Task: estimate the DD-PBE0 on HSE06 geometries result for the Cu-H pair (Cu$_\text{Zn}$–H$_\text{i}$) in wurtzite OZn in P6$_3$mc, #186 (spin-1/2 center with charge +1, near-Cs symmetry).
Answer: integrated spin density summed over all Cu sites 0.70 electrons, integrated spin density summed over all H sites -0.01 electrons, integrated spin density summed over all O sites 0.29 electrons and integrated spin density summed over all Zn sites 0.01 electrons

Task: estimate the r²SCAN on HSE06 geometries result for substitutional Cu on the Ge site (Cu$_\text{Ge}$) in rutile GeO$_2$ (charge -1, spin 1, about D2h symmetry).
Answer: integrated spin density summed over all Cu sites 1.07 electrons, integrated spin density summed over all Ge sites 0.01 electrons and integrated spin density summed over all O sites 0.92 electrons

Task: estimate the PBEsol on HSE06 geometries result for substitutional Cu on the Ti site (Cu$_\text{Ti}$) in anatase O$_2$Ti in I4$_1$/amd, #141 (charge state -1, spin state S = 1, symmetry close to D$_{2d}$).
Answer: integrated spin density summed over all Cu sites 0.91 electrons, integrated spin density summed over all O sites 1.00 electrons and integrated spin density summed over all Ti sites 0.09 electrons

Q: What does HSE06 give for substitutional Cu on the In site (Cu$_\text{In}$) in bixbyite In$_2$O$_3$ in Ia-3, #206 (defect charge -1, S = 1/2, In position (6 × O, d$_{avg}$ = 2.19 Å), ~C2 point symmetry)?
A: The integrated spin density summed over all Cu sites is 0.76 electrons, the integrated spin density summed over all In sites is 0.00 electrons and the integrated spin density summed over all O sites is 0.24 electrons.

Q: What does HSE06 give for the N-Cu pair (N$_\text{O}$–Cu$_\text{i}$) in α-quartz O$_2$Si in P3$_2$21, #154 (q = +1, S = 1/2, approximately C1 symmetry)?
A: The integrated spin density summed over all Cu sites is 0.66 electrons, the integrated spin density summed over all N sites is 0.21 electrons, the integrated spin density summed over all O sites is 0.12 electrons and the integrated spin density summed over all Si sites is 0.01 electrons.

Task: estimate the DD-PBE0 on HSE06 geometries result for the Zn-Cu pair (Zn$_\text{Si}$–Cu$_\text{i}$) in c-Si (spin-1/2 center with charge 0, near-Cs symmetry).
Answer: integrated spin density summed over all Cu sites 0.06 electrons, integrated spin density summed over all Si sites 0.86 electrons and integrated spin density summed over all Zn sites 0.08 electrons

Task: estimate the HSE06 result for substitutional Cu on the Hf site (Cu$_\text{Hf}$) in monoclinic HfO$_4$Zr in Pc, #7 (polar orthorhombic phase, Hf and Zr in alternate (001) planes, charge -1, spin 1, about C1 symmetry).
Answer: integrated spin density summed over all Cu sites 1.02 electrons, integrated spin density summed over all Hf sites 0.00 electrons, integrated spin density summed over all O sites 0.98 electrons and integrated spin density summed over all Zr sites 0.00 electrons

Q: What does r²SCAN on HSE06 geometries give for substitutional Cu on the Ga site (Cu$_\text{Ga}$) in beta-Ga$_2$O$_3$ in C2/m, #12 (charge 0, spin 1, on the Ga site with 6 O at a mean 2.00 Å, about Cs symmetry)?
A: The integrated spin density summed over all Cu sites is 1.03 electrons, the integrated spin density summed over all Ga sites is 0.01 electrons and the integrated spin density summed over all O sites is 0.96 electrons.

Q: What does DD-PBE0 on HSE06 geometries give for Cu on Si's site in zinc-blende SiGe in F-43m (an ordered alloy, charge 0, spin 1/2, about Cs symmetry) (remark: not the lowest state that a search found; not HSE06's ground state; probably depends on the cell's size; a mean over unlike nuclei or directions; sensitive to the k-mesh)?
A: The integrated spin density summed over all Cu sites is 0.15 electrons, the integrated spin density summed over all Ge sites is 0.53 electrons and the integrated spin density summed over all Si sites is 0.33 electrons.

Task: estimate the PBEsol on HSE06 geometries result for substitutional Cu on the Ga site (Cu$_\text{Ga}$) in hexagonal GaN (spin-3/2 defect with charge +1 in a roughly C_3v configuration).
Answer: integrated spin density summed over all Cu sites 0.79 electrons, integrated spin density summed over all Ga sites 0.07 electrons and integrated spin density summed over all N sites 2.15 electrons

Task: estimate the r²SCAN on HSE06 geometries result for Cu on Si's site in Si2N2O in Cmc21 (charge 0, spin 3/2, about C1 symmetry).
Answer: integrated spin density summed over all Cu sites 0.94 electrons, integrated spin density summed over all N sites 1.73 electrons, integrated spin density summed over all O sites 0.29 electrons and integrated spin density summed over all Si sites 0.05 electrons

Task: estimate the HSE06 result for substitutional Cu on the Zr site (Cu$_\text{Zr}$) in monoclinic O$_2$Zr in P2$_1$/c, #14 (q = 0, S = 1/2, approximately C1 symmetry).
Answer: integrated spin density summed over all Cu sites 0.00 electrons, integrated spin density summed over all O sites 1.04 electrons and integrated spin density summed over all Zr sites -0.03 electrons

Q: What does PBEsol on HSE06 geometries give for substitutional Cu on the Ti site (Cu$_\text{Ti}$) in tetragonal O$_3$SrTi (q = -1, S = 1, approximate C1 symmetry) (remark: some of the distortion may be the host's own)?
A: The integrated spin density summed over all Cu sites is 0.92 electrons, the integrated spin density summed over all O sites is 1.00 electrons, the integrated spin density summed over all Sr sites is -0.02 electrons and the integrated spin density summed over all Ti sites is 0.11 electrons.